First-principles data

| Formula | Space group | System | Method | Remark | Result |
|---|---|---|---|---|---|
| vitreous CaMgSi₂O₆ | - | reaction Ca-O + HF → Ca-F + H-O of one molecule with one Ca-O bond, for cleavage of one typical Ca–O bond of length 2.43 Å, Ca center bound to 7 O, departing O bound to 1 Si and 3 Ca, angles at O of 105°, 110° and 117° to the bond | transition-state theory on r2SCAN+rVV10 | not checked against measurements; a learned potential made the glass; other bonds change too; no tunnelling or back reaction | log10 of the prefactor in s⁻¹ (including the zero-point term, 25 °C) 12.7; log10 of the prefactor in s⁻¹ (including the zero-point term, 400 °C) 13.1; log10 of the prefactor in s⁻¹ (including the zero-point term, 900 °C) 13.3 |
| w-aluminium nitride | - | C_N–v_Al complex, spin-polarized, total moment 0 μB at charge state -2 and 1 μB at charge state -3, not the lowest-energy structure but a metastable one at charge state -2 | DD-r2SCAN | a lower electronic state was found; the pair isn't bound at some charges; such values missed their lab check | relaxation energy (charge -2, from the geometry of charge -3) 0.67 eV; Huang Rhys factor (charge -2, from the geometry of charge -3) 12; effective phonon energy (charge -2, along the -2/-3 configuration coordinate) 48 meV; relaxation energy (charge -3, from the geometry of charge -2) 0.70 eV; Huang Rhys factor (charge -3, from the geometry of charge -2) 12; effective phonon energy (charge -3, along the -2/-3 configuration coordinate) 49 meV |
| B3-type AlN with cation-site occupancies of 12.5% Ga and 12.5% Lu | - | fully relaxed Al₃₆Ga₆Lu₆N₄₈ supercell, one special quasi-random structure | r2SCAN+rVV10 | - | volume per cation site 22.34 Å³ |
| monoclinic Hf₀.₅Zr₀.₅O₂ of space group P21/c doped with La at a 3.12% cation-site fraction and H at a 1.56% anion-site fraction | - | fully relaxed Zr₁₆Hf₁₅LaO₆₃H supercell, one special quasi-random structure | r2SCAN+rVV10 | - | mean Born effective charge of La 4.17 e; mean Born effective charge of Hf 5.18 e; mean Born effective charge of Zr 5.25 e; mean Born effective charge of O -2.62 e; mean Born effective charge of H -0.94 e |
| free-standing (001) slab of tetragonal (P42/nmc) HfO₂ with 6 cation layers | - | reference cell for hkl: 3.6 × 3.6 × 5.2 Å, O → NH substitutions per face: 2 per 25 Å² | HSE06 on r2SCAN+rVV10 geometries | not checked against measurements; the bare film is only metastable; it may have no barrier to the lower form; sensitive to the arrangement of H; only metastable | change in ionisation energy from the bare film (from the bulk band edge, mean of both faces) -1.89 eV |
| HfSiO4 | I41/amd | P on Si's site next to Y on Hf's site, in its lowest form at each charge | HSE | the supercell may bias an open shell's anisotropy; not checked against measurements | slope of the formation energy with tensile biaxial strain in the (001) plane (charge +1, Fermi level at the valence band top) -223 meV/%; slope of the formation energy with tensile strain under uniaxial stress along [100] (charge +1, Fermi level at the valence band top, minimum over orientations) -126 meV/%; slope of the formation energy with tensile strain under uniaxial stress along [100] (charge +1, Fermi level at the valence band top, maximum over orientations) -86 meV/% |
| a-In–Ga–Zn–O with cation ratio In:Ga:Zn = 2:3:1 | - | O atom (bonded to 2 Ga and 1 Zn; 3.05 Å from the defect) at an O vacancy holding two H (charge +2; as one H on metal and a hydroxyl; the missing O was bonded to 1 In, 2 Ga and 1 Zn; nearest metals Ga at 1.8 Å, Ga at 2.3 Å, In at 2.4 Å, Zn at 2.8 Å and Ga at 3.4 Å) | LAK on r2SCAN geometries | such values missed their lab check; a learned potential made the glass; the sign means little, as η is near 1 | quadrupole coupling C_Q of ¹⁷O 3.89 MHz |
| gallium monoarsenide | F4̄3m | Ni substituting for Ga at the As core of the full 60° dislocation, Burgers vector 1/2⟨110⟩, line along ⟨110⟩, glide plane (111), core structure: glide set, with a 5/7 ring and a single period, one defect per 16.0 Å of line | HSE06 on r2SCAN geometries | not checked against measurements | most stable charge state (at the core, Fermi level at mid-gap) -1 e; most stable charge state (in the bulk, Fermi level at mid-gap) -1 e; transition level above the bulk valence band (0/-1, in the bulk) 0.11 eV; transition level above the bulk valence band (-1/-2, in the bulk) 1.26 eV |
| H-passivated Si(110) (initially one H per top-layer Si) with HF added at a coverage of 0.8 nm⁻² | - | recoil ejection of H from the surface, single trajectory, H bonded to 1 surface Si atom and 1.14 Å lower than the highest atom, given 4.007 eV of kinetic energy along the outward normal, 1.25 nm² supercell, T = 0 K | r2SCAN molecular dynamics | - | greatest force pulling the H back 2.89 eV/Å; rise of the H at the greatest force 1.15 Å; angle of its flight from the normal (as the H comes clear) 21 degrees; kinetic energy of its lateral motion (as the H comes clear) 0.01 eV; kinetic energy of the slab (as the H comes clear) 0.11 eV; largest displacement in the slab (as the H comes clear) 0.28 Å |
| boron monoarsenide | F4̄3m | substitutional Ge on the As site at the B-core 90° Shockley partial, Burgers vector 1/6⟨112⟩, line along ⟨110⟩, glide plane (111), core structure: glide set, with the double-period reconstruction, one defect per 13.5 Å of line | HSE06 on r2SCAN geometries | the same calculation in r2SCAN missed its lab check in Si; only the best place tried, as it's hardly bound or is repelled; includes the potential of a charged line, which depends on the cell | binding energy to the dislocation (positive if they attract, charge -1) -0.10 eV |
| SiBr₃Cl on a ScSi(010) surface terminated by both Sc and Si atoms (indexed with c < a < b) | - | - | rev-vdW-DF2 | this method missed its lab check | adsorption energy (negative if bound) -3.23 eV; formation energy (against HCl(g), SiH4(g), HBr(g) and H2(g)) -6.26 eV |
| ordered Hf₀.₅Zr₀.₅O₂ | Pc | C_O–Ti_Hf complex, polar orthorhombic phase, Hf and Zr in alternate (001) planes, charge +1, spin 1/2, on the O site with 2 Hf and 1 Zr at a mean 2.11 Å, about C1 symmetry, nucleus: O with 1 C at 1.38 Å, 1 Ti at 1.98 Å and 1 Zr at 2.27 Å, 1.38 Å from the atom with the most spin | DD-PBE0 on HSE06 geometries | this charge is never the stable one | isotropic ¹⁷O hyperfine coupling a -15.5 MHz; axial ¹⁷O hyperfine coupling b (A∥ = a + 2b) -26.3 MHz; quadrupole coupling eQVzz/h of ¹⁷O -5.75 MHz; net spin on the atom (in its Voronoi cell) 0.156 electrons |
| SiMe3Cl adsorbed on bare diamond(100), with symmetric dimers (2×1) | - | coverage 0.99 per nm², intact | r2SCAN+rVV10 | a lower magnetic state wasn't used; at best metastable, as a reacted form is lower in r2SCAN+rVV10 | shortest nonbonded distance from adsorbate Cl to surface C 3.26 Å; largest change in Si-Cl bond length on adsorption 0.012 Å |
| α-cristobalite SiO₂(101), 2.4 nm⁻² OSiMe3 + 2.4 nm⁻² OH | - | recoil ejection of Si(CH3)3 from the surface, single trajectory, recoil energy 9.128 eV, whole Si(CH₃)₃ group kicked along the outward surface normal, 1 Si–O bond to the surface, group's Si atom 2.25 Å below the topmost atom, 1.63 nm² cell, 0 K | r2SCAN molecular dynamics | - | kinetic energy of the Si(CH3)3 along the normal (at 122.8 fs) 1.48 eV; kinetic energy of the Si(CH3)3 along the normal (at 148.3 fs) 1.43 eV |
| the gas-phase ligand exchange Cu(dmap)2 + Al(CH3)2Cl → Cu(dmap)Cl + Al(dmap)(CH3)2 | - | dmap: 1-dimethylamino-2-propoxide | ωB97X-D3(BJ) | - | Cu-Cl distance (new bond in the first product) 2.14 Å; Cu-Cl Mayer bond order (new bond in the first product) 0.95; Hirshfeld charge on the Cu in the first product 0.57 e; Al-O distance (new bond in the second product) 1.76 Å; Al-O Mayer bond order (new bond in the second product) 1.43; Hirshfeld charge on the Al in the second product 0.46 e |
| the reaction RuCl2(CO)3* + Si* → RuCl(CO)3* + SiCl* on Ru(0001) precovered with 12.6 Si per nm² | - | 1.59 nm² cell | rev-vdW-DF2 | this method missed its lab check on clean surfaces' barriers; the layer has a lower arrangement that the search missed; the barrier may be far too high, as the path may not begin at the reactant's lowest pose; the search may have missed a lower arrangement of the layer; the clean surface's cell may differ in width; the clean surface's value is doubtful | energy of the transition state less that on the clean surface, both relative to the gas 2.43 eV |
| amorphous InGaZnO₄ with an amorphous Al₂O₃ overlayer | - | O atom (bonded to 1 H at 1.00 Å and 3 Ga at 1.95 to 2.12 Å; bonded to the added H; 4.1 Å into the amorphous InGaZnO4 from the interface) at N on O's site with added H (charge +6; 3.7 Å into the amorphous InGaZnO4 from the interface) in a stack | HSE | one small model of the interface; includes a wider rearrangement of the stack; an unsure alignment; atoms move off their sites | intrinsic-atomic-orbital (IAO) charge of O (ground state) -0.69 e |
| amorphous In-Ga-Zn oxide (In:Ga:Zn = 5:1:3) | - | O atom (neighbours Ga at 1.82 Å (which has 4 O), In at 2.07 Å (5 O), In at 2.19 Å (6 O)), defect-free, quenched sample 5, 1 eV broadening, energy scale calibrated to ZnO's measured peak | r2SCAN with a full core hole | not checked against measurements; a learned potential made the glass | peak cross-section of the O K-edge absorption (1st of 4 peaks) 0.93 Mb; peak cross-section of the O K-edge absorption (2nd of 4 peaks) 0.90 Mb; peak cross-section of the O K-edge absorption (3rd of 4 peaks) 0.54 Mb; peak cross-section of the O K-edge absorption (4th of 4 peaks) 0.48 Mb |
| bare cubic TaN(100), distorted | - | Ti atom (bonded to 4 Cl, and to N and 2 Ta of the surface) of intact adsorbed TiCl4, coverage 0.65 per nm² | PBEsol ΔSCF on r2SCAN+rVV10 geometries | its lab check passed, but had no case like this; the thin slab distorts; the surface is metastable, as it has a lower form; the slab is probably too thin, so it may be 0.4 eV off; its calibration, in a metal, may not carry over; less sure for a transition metal in a compound | core-level Ti 2p3/2 binding energy (from the Fermi level, calibrated to one measured line) 454.51 eV |
| wurtzite zinc monoxide | - | Cu_Zn–Li_Zn complex, charge -1, spin 1/2, about Cs symmetry, nucleus: O with 3 Zn at 1.95 to 1.96 Å and 1 Cu at 2.00 Å, 2.0 Å from the atom with the most spin | HSE | - | principal ¹⁷O hyperfine value (smallest in size) 1.52 MHz; principal ¹⁷O hyperfine value (middle in size) 2.97 MHz; principal ¹⁷O hyperfine value (largest in size) -8.22 MHz; core-polarization part of the isotropic ¹⁷O hyperfine coupling 2.50 MHz |
| amorphous In-Zn mixed oxide with a molar In-to-Zn ratio of 1:2 | - | O atom (bonded to 2 In and 3 Zn; 3.73 Å from the defect) at two interstitial H from a split H2 (charge 0; as one H on metal and a hydroxyl; the metals nearest to either H are Zn at 1.6 Å, Zn at 2.4 Å, Zn at 2.4 Å, Zn at 2.5 Å and In at 2.6 Å) | HSE06 on r2SCAN geometries | such values missed their lab check; a learned potential made the glass | quadrupole coupling C_Q of ¹⁷O -1.95 MHz |
| rhombohedral yttrium oxide fluoride | R3̄m | Ag_Y center | r2SCAN with HSE06 band edges | - | zero phonon line (electron capture at charge -1) 3.91 eV; relaxation energy (electron capture at charge -1) 1.19 eV; mean phonon energy (electron capture at charge -1) 57 meV; lower bound on the Huang Rhys factor (electron capture at charge -1) 20.9; classical barrier to nonradiative capture (electron capture at charge -1) 1.56 eV; emission width at 300 K (electron capture at charge -1) 0.68 eV |
| isolated slab with 8 metal-atom layers built from bulk ferroelectric Pca21 ZrO₂ in the (101) orientation | - | c is the polar axis, 1 O per 37 Å² exchanged for Cl on each surface (2 Cl per O), faces assigned from the as-cleaved polarization | LDA on r2SCAN+rVV10 geometries | not checked against measurements; the film left that phase as it relaxed, and what it became depends on the search; the bare film is only metastable | energy change from the bare film (per O replaced by 2 Cl, taking up HCl and giving off H2O, negative if favorable) -3.297 eV |
| the product complex of the gas-phase ligand exchange Cu(hfac)(cod) + AlH3 → CuH(cod) + AlH2(hfac) | - | singlet; cod: 1,5-cyclooctadiene, hfac: hexafluoroacetylacetonate | PW6B95-D3(BJ)//ωB97X-D3(BJ) | not checked against measurements | enthalpy at 298 K relative to the separated reactants -191.0 kJ/mol |